{"formula": "NaMgMoF6", "sg": "P-31c", "xc": "r²SCAN+U", "calculated direct gap Eg^dir [eV]": 4.99}
{"formula": "Nb4SnC2Bi", "sg": "P-6m2", "xc": "DFT (r2SCAN)", "dip position in the reflection spectrum [nm]": 410, "dip reflectivity R_dip [%]": 44}
{"formula": "Sr8IrGa2", "sg": "C2/m", "xc": "DFT (r2SCAN)", "average Bader volume of Sr [Å3]": 26.7, "average Bader volume of Ir [Å3]": 62.7, "average Bader volume of Ga [Å3]": 60.9}
{"formula": "Tl2AgCuBr6", "sg": "P21/c", "xc": "r²SCAN+U+rVV10", "calculated bandgap [eV]": 0.00}
{"formula": "Mg2FeTaO6", "sg": "P21/m", "xc": "r²SCAN+U", "electron effective mass m* [m_e]": 14.00}
{"formula": "Mo2Rh5Pt2", "sg": "C2/m", "xc": "DFT (r2SCAN)", "ΔHf [eV/atom]": -0.20}
{"formula": "Sr2ZnP2", "sg": "Cmc21", "xc": "r²SCAN+rVV10", "elastic tensor component C44 [GPa]": 27.2, "elastic tensor component C55 [GPa]": 43.0, "elastic tensor component C66 [GPa]": 42.0}
{"formula": "YBiO4", "sg": "P2/c", "xc": "GW (G₀W₀@r²SCAN)", "calculated bandgap [eV]": 2.27}
{"formula": "NbMnNiIr", "sg": "Pmmm", "xc": "DFT (r2SCAN)", "interband imaginary permittivity ε″ at 0.5 eV": 33, "interband imaginary permittivity ε″ at 0.75 eV": 27, "interband imaginary permittivity ε″ at 1 eV": 29, "interband imaginary permittivity ε″ at 1.25 eV": 33, "interband imaginary permittivity ε″ at 1.5 eV": 36, "interband imaginary permittivity ε″ at 2 eV": 41}
{"formula": "BaMnRuO6", "sg": "P312", "xc": "hybrid DFT (HSE06)", "calculated direct gap Eg^dir [eV]": 1.36}
{"formula": "CeS3", "sg": "Cmcm", "xc": "r²SCAN+rVV10", "average volume per atom [Å3/atom]": 24.9}
{"formula": "ZrNi3Zn2", "sg": "P-3m1", "xc": "DFT (r2SCAN)", "Js [T]": 0.013, "spin polarization P at the Fermi energy [%]": 2}
{"formula": "K3CeAc3O8", "sg": "R-3m", "xc": "hybrid DFT (HSE06)", "calculated direct gap Eg^dir [eV]": 4.33, "calculated band gap in the presence of spin-orbit coupling [eV]": 3.90, "calculated min. direct gap (incl. SOC) [eV]": 3.94}
{"formula": "BaTeO4", "sg": "Pbcn", "xc": "DFT (r2SCAN)", "mean Bader charge on barium atoms [e]": 1.69, "mean Bader charge on tellurium atoms [e]": 3.38, "mean Bader charge on oxygen atoms [e]": -1.27}
{"formula": "Mg2NiO4", "sg": "Imma", "xc": "r²SCAN+U", "average Bader volume of Mg [Å3]": 4.8, "average Bader volume of Ni [Å3]": 6.8, "average Bader volume of O [Å3]": 13.4}
{"formula": "TiTa5W6", "sg": "Immm", "xc": "DFT (r2SCAN)", "volume-normalised absorption cross-section of a small spherical particle in water over 400–700 nm [μm²/μm³]": 14, "volume-normalised absorption cross-section of a small spherical particle in water over 700–1350 nm [μm²/μm³]": 4.8}